Formula & Space group & Functional & Result \\
\hline
InMnSrBr$_{5}$ & C2/c & r²SCAN+U+rVV10 & mean Bader basin volume (Sr) 19.5 Å³; mean Bader basin volume (Mn) 15.2 Å³; mean Bader basin volume (In) 34.1 Å³; mean Bader basin volume (Br) 43.0 Å³ \\
Au$_{3}$Ag$_{13}$ & Amm2 & DFT-r2SCAN & calculated band gap 0.00 eV \\
Au$_{2}$Sr$_{6}$P & Pnnm & DFT-r2SCAN & field gradient Vzz (P) -0.35 ×10²¹ V/m²; field gradient's asymmetry (P) 0.64 \\
YPt2Al4 & Pnma & DFT-r2SCAN & shear modulus 55.8 GPa; Young's modulus 146 GPa; Poisson ratio 0.31; density 8.04 g/cm³; hydrostatic bulk modulus 128 GPa; universal anisotropy index 0.44 \\
Y$_{4}$Ge$_{2}$N & I4/mmm & DFT-r2SCAN & plasma frequency 2.52 eV; rms Fermi velocity 2.80 ×10⁵ m/s; resistivity times mean free path 24.0 ×10⁻¹⁶ Ω m²; lowest plasma frequency 2.41 eV; highest plasma frequency 2.57 eV; resistivity times mean free path along best axis 23.4 ×10⁻¹⁶ Ω m² \\
C$_{21}$H$_{19}$N$_{3}$O$_{4}$ & P1 & r²SCAN+rVV10 & electron density of states mass 7.0 m_e; effective density of conduction states at 300 K 4.7e+20 per cm³; distance to the next conduction band 0.02 eV; hole mass 12 m_e; hole density of states mass 10 m_e; effective density of valence states at 300 K 8e+20 per cm³ \\
Te$_{6}$O$_{11}$Br$_{2}$ & Cmcm & r²SCAN+rVV10 & field gradient Vzz (Br) -10.3 ×10²¹ V/m²; field gradient's asymmetry (Br) 0.25; quadrupole coupling size (Br) 76.8 MHz; highest NQR line (Br) 38.8 MHz \\
C$_{18}$H$_{26}$F$_{12}$HgN$_{2}$P$_{2}$S$_{2}$ & P$\bar{1}$ & r²SCAN+rVV10 & mean Bader basin volume (F) 14.5 Å³ \\